Calculations on AuMo3SeI5 (space group P-1) (no spin) with DFT (r2SCAN) yield a formation energy of -0.43 eV/atom.
Calculations on Li4Fe3VO8 (space group P1) with r²SCAN+U yield a formation energy of -2.04 eV/atom.
Calculations on thulium trihydroxide (Tm(OH)3) (space group No. 9) with optB86b-vdW yield a formation energy of -2.04 eV/atom.
With r²SCAN+rVV10, we obtain for the cesium niobium sulfide CsNbS3 (space group No. 186) a formation energy of -1.31 eV/atom.
With DFT (r2SCAN), we obtain for UTa4N4 (space group I4/m) a formation energy of -1.25 eV/atom.
Calculations on vanadium dioxide fluoride (VO2F) (space group No. 63) with DFT (r2SCAN) yield a formation energy of -2.60 eV/atom.
With hybrid DFT (HSE06), we obtain for the silver beryllium fluoride Ag4BeF4 (space group No. 121) a formation energy of -1.60 eV/atom.
Calculations on Ti2OTe2 (space group I4/mmm) with DFT (r2SCAN) yield a formation energy of -1.67 eV/atom.
Calculations on WNF3 (space group Imm2) with r²SCAN+U+rVV10 yield a formation energy of -1.88 eV/atom.
Calculations on the cobalt iron fluoride CoFeF7 (space group No. 74) with r²SCAN+U yield a formation energy of -2.10 eV/atom.
With DFT (r2SCAN), we obtain for NbMoBe4 intermetallic (space group No. 186) a formation energy of -0.29 eV/atom.
Calculations on P2Se2S (space group Cmc21) with HSE06+D3 yield a formation energy of -0.04 eV/atom.
Calculations on VNbBr2Cl4 (space group No. 5) with r²SCAN+U+rVV10 yield a formation energy of -1.38 eV/atom.
Calculations on disodium tetrafluoroberyllate (Na2BeF4) (space group No. 164) with DFT (r2SCAN) yield a formation energy of -3.20 eV/atom.
With DFT (PBE), we obtain for YPt2Al (space group Pnma) a formation energy of -1.16 eV/atom.
With r²SCAN+rVV10, we obtain for In2BrCl (space group No. 38) a formation energy of -0.87 eV/atom.